[r2SCAN] orthorhombic Sr15Ni5O24 (Pmmm): volumetric mass density = 5.36 g/cm3, energy relative to competing phases = 28 meV per atom, cohesive energy = 5.10 eV per atom, density of states at the Fermi level = 0.12 per eV per atom
[r2SCAN] rhombohedral SrTaCu2As3 (R3m): magnetic moment per atom = 0.00 μ_B/atom
[r2SCAN+U] trigonal Li2Mn3SiO6 (P31m) (remark: the magnetic order is undecided): magnetic moment per atom = 0.00 μ_B/atom
[r2SCAN] tetragonal MnCu2 (P4/nmm), (102) slab: WF = 4.07 eV
[r2SCAN] rhombohedral ScNbN2 (R3m): calculated min. direct gap = 0.33 eV
[r2SCAN+rVV10] BiCd2Mn2InTe4 (Imm2): shear modulus = 13 GPa, tensile modulus = 36 GPa
[r2SCAN+rVV10] Sc2SbTe3 (P21/m): E_f = -1.16 eV per atom
[HSE06] monoclinic CaMnZnP2 (P2/m): calculated min. direct gap = 1.56 eV
[r2SCAN] orthorhombic Rb2HgSn (Cmcm), (310) slab: surface energy γ = 0.25 J/m2
[r2SCAN] monoclinic YMo5 (P21/m): volumetric mass density = 8.67 g/cm3, energy relative to competing phases = 55 meV per atom, cohesive energy = 5.32 eV per atom, density of states at the Fermi level = 0.70 per eV per atom
[r2SCAN] Th2Co2In (P4/mbm): volumetric mass density = 11.15 g/cm3, energy relative to competing phases = 42 meV per atom, cohesive energy = 4.99 eV per atom, density of states at the Fermi level = 0.78 per eV per atom
[r2SCAN] rhombohedral CoFe2GeTe2 (R3m): shear modulus = 13 GPa, tensile modulus = 35 GPa
[r2SCAN] K2Zn3Po4 (P42/mcm), no spin: atomic volume = 33.7 Å^3/atom
[r2SCAN] rhombohedral LiMgHfNbO6 (R3): E_f = -3.09 eV per atom
[derived from r2SCAN and from the RPA on formation and cohesion (on r2SCAN's orbitals)] Fe2P-type Pd2Ge: RPA–DFT formation energy discrepancy = 0.04 eV per atom
[r2SCAN] tetragonal MgFeAs (P4/nmm): K0 = 93 GPa